{"formula": "otherwise Cl-saturated Si(001)(2×1)", "case": "reaction AsH3(g) → AsH2* + H* (dissociative adsorption) at the two atoms of one dimer (bare Si and bare Si), 2.36 nm² cell", "xc": "r2SCAN+rVV10", "remark": "this method missed its lab check on barriers", "activation energy from the adsorbed state [eV]": 0.53, "relative energy of the transition state (zero = separated reactants) [eV]": -0.64, "reverse activation energy [eV]": 2.03}